With PET-MAD-S 1.6 (machine-learned potential), we obtain for Pd3Ga2 (space group P-3m1) an elastic constant C11 of 177.7 GPa, an elastic constant C12 of 120.6 GPa, an elastic constant C13 of 91.70 GPa, an elastic constant C33 of 207.1 GPa and an elastic constant C44 of 11.93 GPa.
Calculations on Cs₂CuMnI₅Cl (space group No. 42) (↑↑↓) with HSE06 hybrid DFT yield a net moment of 0.1 μB per atom.
Calculations on CuAu-type NiPt ((100) in-plane biaxial strain of +1.2%) with DFT (PBEsol) yield a net moment of 0.5 μB per atom. Measurements on unstrained NiPt (disordered, Fm-3m) find a saturation moment per atom of 0.25 μB (disordered, vibrating sample magnetometer).
Calculations on C₃HClTe₃ (space group No. 14) (P = 6 GPa) with r2SCAN+rVV10+SOC yield a calculated smallest direct gap of 0.895 eV.